First-principles data

Co₃Fe₅ (Im-3m, No. 229) / DFT-r2SCAN / heat of formation -0.2 eV atom⁻¹
ZnGdSi₃ (I4mm, No. 107) / r2SCAN+rVV10 / heat of formation -0.2 eV atom⁻¹
HfNb2C3 (I4/mmm) / DFT-r2SCAN / heat of formation -0.8 eV atom⁻¹
BeHCl (Immm) / r2SCAN+rVV10 / heat of formation -0.9 eV atom⁻¹
TlBr2 (Pnna) / DFT-HSE06 / heat of formation -0.7 eV atom⁻¹
InSbSe (Pnma, No. 62) / DFT-r2SCAN / heat of formation -0.5 eV atom⁻¹
Pd₅Sr₂Sb₃ (Ibam, No. 72) / DFT-r2SCAN / heat of formation -0.8 eV atom⁻¹
GeAs3S6 (R3) / rev-vdW-DF2 / heat of formation -0.1 eV atom⁻¹